We ran DFT-r2SCAN on Ca3Cu7Ga2 in #166 and found that its interband ε2 (3 eV) is 6.6 and its interband ε2 (5 eV) is 5.3.
When Hf2TiP2 in P4/mbm is calculated with DFT-r2SCAN, the absorption of a small sphere in water (400 to 700 nm) is 14 μm²/μm³ and the absorption of a small sphere in water (700 to 1350 nm) is 5.6 μm²/μm³.
We ran DFT-r2SCAN on La3Cu2In7 in Cmmm and found that its unscreened plasma energy of free electrons is 3.71 eV, its least unscreened plasma energy over polarisations is 2.04 eV, its lowest plasmon is 11.86 eV, its plasmonic quality −ε1/ε2 at 633 nm is 0.21, its sunlight absorbed by an opaque piece is 39 % and its daylight through a 10 nm film is 26 %.
When C10H12N6O in #15 is calculated with r2SCAN + SOC, the r2SCAN gap with the coupling is 1.95 eV.
We ran DFT-r2SCAN on Y4Pd2InGe4 in #12 and found that its electrons per atom (filled shells, Y 4d) is 2.1, its band centre from the Fermi level (filled shells, Y 4d) is -2.42 eV, its electrons per atom (filled shells, Pd 4d) is 9.3, its band centre from the Fermi level (filled shells, Pd 4d) is -3.42 eV, its electrons per atom (filled shells, In 5s) is 1.1 and its band centre from the Fermi level (filled shells, In 5s) is -6.09 eV.
When NiPd4Al in #65 is calculated with DFT-r2SCAN, the shear modulus is 60.4 GPa, the Young's modulus is 163 GPa, the Poisson ratio is 0.35, the density is 10.2 g/cm³, the hydrostatic bulk modulus is 177 GPa and the universal anisotropy index is 1.5.
We ran DFT-r2SCAN on LaNiIn5 in #123 and found that its shear modulus is 30.9 GPa, its Young's modulus is 80.2 GPa, its Poisson ratio is 0.30, its density is 7.72 g/cm³, its hydrostatic bulk modulus is 65.9 GPa and its universal anisotropy index is 0.48.
When Ca2Ni3AlP4 in #115 is calculated with DFT-r2SCAN, the colour CIELAB (L*) is 67, the colour CIELAB (a*) is 2, the colour CIELAB (b*) is -4 and the colour CIELAB (C*) is 5.